First-principles data

We ran RPBE//rev-vdW-DF2 on the reaction TiCpCl3* → Ti(cyclo[CCHCHCHCH])Cl3* + H* on Si-terminated C54-TiSi2(111) and found that its E<sub>TS</sub> − E(gas-phase reactant) is 1.73 eV.
We ran optB88-vdW//rev-vdW-DF2 on the reaction Ru(acac)2(CO)2* → Ru(acac)2(CO)* + CO* on Ru(0001) precovered with 5.0 H per nm² (1.59 nm² cell, acac: acetylacetonate) (remark: the same calculation in rev-vdW-DF2 missed its lab check on clean surfaces' barriers; the search may have missed a lower arrangement of the layer; any barrier to entering the layer is left out) and found that its E<sub>TS</sub> − E(gas-phase reactant) is -2.58 eV.
When the reaction MoCp(CO)2(NO)* → MoCp(CO)(NO)* + CO* on Mo(110) precovered with 1.7 (Cp) per nm² (surface cell area 1.75 nm²) is calculated with optB88-vdW//rev-vdW-DF2 (remark: the same calculation in rev-vdW-DF2 missed its lab check on clean surfaces' barriers), the E<sub>TS</sub> − E(gas-phase reactant) is -5.69 eV.
When the reaction Al(CH3CH(CH2)CH3)3* → Al(CH3CH(CH2)CH3)2* + CH3CH(CH2)CH3* on Al/Ni-terminated NiAl(110) precovered with 3.0 (Cp) per nm² (surface cell area 1.64 nm²) is calculated with optB88-vdW//rev-vdW-DF2 (remark: the same calculation in rev-vdW-DF2 missed its lab check on clean surfaces' barriers; the barrier may be too high, as the path starts above the reactants' lowest state; the saddle has no imaginary mode on a rigid slab), the E<sub>TS</sub> − E(gas-phase reactant) is 0.28 eV.
We ran RPBE//rev-vdW-DF2 on the reaction N2* → 2 N* on Si-terminated tetragonal MoSi2(112) precovered with 16.9 Si per nm² (surface cell area 1.24 nm²) (remark: the layer has a lower arrangement that the search missed; the surface itself rearranges; counts from the reactant's rearranged layer) and found that its E<sub>TS</sub> − E(gas-phase reactant) is 1.11 eV and its ΔΔE_TS (covered − clean, each vs. gas phase) is -0.58 eV.
When the reaction SiCl3CH2CHCH2* → SiCl2CH2CHCH2* + Cl* on Si-terminated CoSi2(111) is calculated with RPBE//rev-vdW-DF2, the E<sub>TS</sub> − E(gas-phase reactant) is 1.85 eV.
When the reaction Rh(acac)(CO)2* → Rh(CH3C(O)CHC(CH2)O)(CO)2* + H* on Rh(111) precovered with 23.5 B per nm² (1.57 nm² cell, acac: acetylacetonate) is calculated with optB88-vdW//rev-vdW-DF2 (remark: the same calculation in rev-vdW-DF2 missed its lab check on clean surfaces' barriers; the layer has a lower arrangement that the search missed; the barrier may be too high, as the path starts above the reactants' lowest state; the surface itself rearranges; the search may have missed a lower arrangement of the layer), the E<sub>TS</sub> − E(gas-phase reactant) is -1.43 eV and the ΔΔE_TS (covered − clean, each vs. gas phase) is 1.42 eV.
When the reaction Ru(acac)2(CO)2* → Ru(CH3C(O)CC(CH3)O)(acac)(CO)2* + H* on Al-terminated RuAl(100) precovered with 1.9 acac per nm² (1.61 nm² cell, acac: acetylacetonate) is calculated with rev-vdW-DF2 (remark: this method missed its lab check on clean surfaces' barriers; the barrier may be too high, as the path starts above the reactants' lowest state; any barrier to entering the layer is left out), the E<sub>TS</sub> − E(gas-phase reactant) is -2.35 eV.
When the reaction SiCl3N(C(CH3)(NCH3))(CH3)* → Me-amd* + SiCl3* on Ni-terminated δ-Ni2Si(100) (axes b < a < c) (Me-amd: N,N'-dimethylacetamidinate) is calculated with r2SCAN+rVV10//rev-vdW-DF2 (remark: the same calculation in rev-vdW-DF2 missed its lab check; DFT didn't follow the whole path; further bonds break past the saddle), the E<sub>TS</sub> − E(gas-phase reactant) is -1.37 eV.
We ran r2SCAN+rVV10//rev-vdW-DF2 on the reaction SiH3OC(CH3)(CHC(CH3)(O))* → acac* + SiH3* on Si-terminated IrSi(011) (axes b < a < c) (acac: acetylacetonate) (remark: the same calculation in rev-vdW-DF2 missed its lab check; the path may rise further; it probably has a faster way to split; only an estimate, as no saddle converged; further bonds break past the saddle) and found that its E<sub>TS</sub> − E(gas-phase reactant) is -1.20 eV.
We ran RPBE//rev-vdW-DF2 on the reaction O2* → 2 O* on Ir(111) precovered with 3.1 acac per nm² (1.61 nm² cell, acac: acetylacetonate) (remark: the layer has a lower arrangement that the search missed; the barrier may be far too high, as the path may not begin at the reactant's lowest pose; counts from the reactant's rearranged layer; the top may be too high, as its layer is in a higher form than the reactant's; the search may have missed a lower arrangement of the layer; any barrier to entering the layer is left out) and found that its E<sub>TS</sub> − E(gas-phase reactant) is -0.28 eV.
When the reaction Cu(acac)2* → Cu(CH3C(O)CHC(CH2)O)(acac)* + H* on Al-terminated θ-CuAl2(001) precovered with 2.7 C2H5 per nm² (1.83 nm² cell, acac: acetylacetonate) is calculated with rev-vdW-DF2 (remark: this method missed its lab check on clean surfaces' barriers; the surface itself rearranges), the E<sub>TS</sub> − E(gas-phase reactant) is -3.58 eV and the ΔΔE_TS (covered − clean, each vs. gas phase) is -0.07 eV.
When the bond-breaking step that turns adsorbed CH<sub>3</sub>CH(CH<sub>3</sub>)CH<sub>3</sub> into adsorbed CH<sub>3</sub>CH(CH<sub>2</sub>)CH<sub>3</sub> plus hydrogen adatom on Al/Sc-terminated Al<sub>3</sub>Sc(111) is calculated with RPBE//rev-vdW-DF2, the E<sub>TS</sub> − E(gas-phase reactant) is 1.81 eV.
When the elementary step Si<sub>2</sub>H<sub>6</sub>_ad → 2 SiH<sub>3</sub>_ad on Si-terminated Mo<sub>5</sub>Si<sub>3</sub>(110) is calculated with r2SCAN+rVV10//rev-vdW-DF2 (remark: the same calculation in rev-vdW-DF2 missed its lab check; it probably has a faster way to split; a reactant or product has no intact minimum), the E<sub>TS</sub> − E(gas-phase reactant) is -1.20 eV.
We ran r2SCAN+rVV10//rev-vdW-DF2 on SiHF<sub>3</sub>* → SiHF<sub>2</sub>* + F* on Ru/Si-terminated RuSi(110) with the CsCl structure (remark: the same calculation in rev-vdW-DF2 missed its lab check; the barrier may be too low, as DFT didn't follow the whole path; it probably has a faster way to split; DFT didn't follow the whole path) and found that its E<sub>TS</sub> − E(gas-phase reactant) is 0.75 eV.
We ran RPBE//rev-vdW-DF2 on Al(CH<sub>2</sub>CHCH<sub>2</sub>)(CH<sub>3</sub>)<sub>2</sub>(ads) → Al(CH<sub>3</sub>)<sub>2</sub>(ads) + CH<sub>2</sub>CHCH<sub>2</sub>(ads) on mixed-terminated (Al/Co) CoAl(110) (remark: only an estimate, as no saddle converged) and found that its E<sub>TS</sub> − E(gas-phase reactant) is -1.25 eV.
When the I dissociation step SiI<sub>3</sub>N(C(CH<sub>3</sub>)(NCH(CH<sub>3</sub>)<sub>2</sub>))(CH(CH<sub>3</sub>)<sub>2</sub>)(ad) → SiI<sub>2</sub>N(C(CH<sub>3</sub>)(NCH(CH<sub>3</sub>)<sub>2</sub>))(CH(CH<sub>3</sub>)<sub>2</sub>)(ad) + I(ad) on the Co/Si-terminated CoSi(100) slab is calculated with optB88-vdW//rev-vdW-DF2 (remark: the same calculation in rev-vdW-DF2 missed its lab check; only an estimate, as no saddle converged), the E<sub>TS</sub> − E(gas-phase reactant) is -2.52 eV.
When AlH<sub>2</sub>(Me-amd)* decomposition to AlH<sub>2</sub>* and Me-amd* on Cu(111) (Me-amd: N,N'-dimethylacetamidinate) is calculated with r2SCAN+rVV10//rev-vdW-DF2 (remark: the same calculation in rev-vdW-DF2 missed its lab check; DFT didn't follow the whole path; a reactant or product has no intact minimum), the E<sub>TS</sub> − E(gas-phase reactant) is -1.08 eV.
We ran r2SCAN+rVV10//rev-vdW-DF2 on dissociation of adsorbed SiCl<sub>3</sub>OC(CH<sub>3</sub>)(CHC(CH<sub>3</sub>)(O)) into adsorbed acetylacetonate (acac) and adsorbed SiCl<sub>3</sub> on the Ni/Si-terminated (111) surface of NiSi (acac: acetylacetonate) (remark: the same calculation in rev-vdW-DF2 missed its lab check; only an estimate, as no saddle converged) and found that its E<sub>TS</sub> − E(gas-phase reactant) is -1.14 eV.
When the reaction CpH* → (Cp)* + H* on Si-terminated TiSi(210) (axes b < c < a) is calculated with RPBE//rev-vdW-DF2 (remark: the saddle is mainly another motion than the bond's breaking), the E<sub>TS</sub> − E(gas-phase reactant) is 0.45 eV.